Calculated properties

r²SCAN+rVV10 run on tetragonal KBaCu2Te4 (potassium barium copper telluride) in I4mm finished: calculated VBM–CBM gap = 0.0 eV
HSE06 run on monoclinic Sc2V3O8 (scandium vanadium oxide) in C2/m finished: calculated VBM–CBM gap = 1.9 eV